Simulation summary

At the r²SCAN+U level, F₆GaNi (space group R3̄, No. 148) (element: Li) shows an average voltage V_ave on Li uptake of 6.06 V and a specific capacity Q at full Li insertion of 107 mAh/g. At the r²SCAN+U level, F₉V₂ (space group P1, No. 1) (element: Li) shows an average voltage V_ave on Li uptake of 5.27 V and a specific capacity Q at full Li insertion of 96 mAh/g. According to r2SCAN, AlAsCrO₇ (space group P1, No. 1) (element: Li) has an average voltage V_ave on Li uptake of 3.87 V and a specific capacity Q at full Li insertion of 98 mAh/g. At the r²SCAN+U level, Cu₂Ni₃O₈ (space group R3̄m, No. 166) (element: Li) shows an average voltage V_ave on Li uptake of 4.57 V and a specific capacity Q at full Li insertion of 61 mAh/g. According to r2SCAN, F₆FeMg (space group P4₂nm, No. 102) (element: Li) has an average voltage V_ave on Li uptake of 6.19 V and a specific capacity Q at full Li insertion of 133 mAh/g. At the r2SCAN level, CuF₆Mn (space group P1̄, No. 2) (element: Li) shows an average voltage V_ave on Li uptake of 4.27 V and a specific capacity Q at full Li insertion of 112 mAh/g. According to r²SCAN+U, Cr₅O₁₂ (space group Pbcn, No. 60) (element: Li) has an average voltage V_ave on Li uptake of 3.18 V and a specific capacity Q at full Li insertion of 58 mAh/g. At the r²SCAN+U level, CrO₄Ti (space group Pmn2₁, No. 31) (element: Li) shows an average voltage V_ave on Li uptake of 3.91 V and a specific capacity Q at full Li insertion of 80 mAh/g. At the r²SCAN+U level, CoF₈Mn (space group P1̄, No. 2) (element: Li) shows an average voltage V_ave on Li uptake of 6.99 V and a specific capacity Q at full Li insertion of 98 mAh/g. According to r²SCAN+U, CuMnO₆Te (space group Pnn2, No. 34) (element: Li) has an average voltage V_ave on Li uptake of 3.58 V and a specific capacity Q at full Li insertion of 77 mAh/g. According to r²SCAN+U, O₇P₂V (space group C2, No. 5) (element: Li) has an average voltage V_ave on Li uptake of 3.92 V and a specific capacity Q at full Li insertion of 116 mAh/g. At the r²SCAN+U level, AsO₅V (space group Cc, No. 9) (element: Li) shows an average voltage V_ave on Li uptake of 3.88 V and a specific capacity Q at full Li insertion of 126 mAh/g. According to r²SCAN+U, Cr₃O₈ (space group Pnnm, No. 58) (element: Li) has an average voltage V_ave on Li uptake of 4.73 V and a specific capacity Q at full Li insertion of 47 mAh/g. According to r²SCAN+U, F₇PbV (space group Pm, No. 6) (element: Li) has an average voltage V_ave on Li uptake of 4.74 V and a specific capacity Q at full Li insertion of 67 mAh/g. According to r2SCAN, CuF₆Ga (space group R3̄, No. 148) (element: Li) has an average voltage V_ave on Li uptake of 5.13 V and a specific capacity Q at full Li insertion of 105 mAh/g. According to r²SCAN+U+rVV10, MnO₇SV (space group P1, No. 1) (element: Li) has an average voltage V_ave on Li uptake of 3.83 V and a specific capacity Q at full Li insertion of 104 mAh/g. According to r²SCAN+U, NiO₆SrTe (space group P6₃22, No. 182) (element: Li) has an average voltage V_ave on Li uptake of 3.56 V and a specific capacity Q at full Li insertion of 71 mAh/g. At the r²SCAN+U level, MoP2O7 (space group C2) (element: Li) shows an average voltage V_ave on Li uptake of 3.67 V and a specific capacity Q at full Li insertion of 97 mAh/g. According to r2SCAN, Cu₃GdO₆ (space group C2/m, No. 12) (element: Li) has an average voltage V_ave on Li uptake of 3.84 V and a specific capacity Q at full Li insertion of 59 mAh/g. At the r²SCAN+U level, CaCrF₇ (space group Imma, No. 74) (element: Li) shows an average voltage V_ave on Li uptake of 6.08 V and a specific capacity Q at full Li insertion of 116 mAh/g.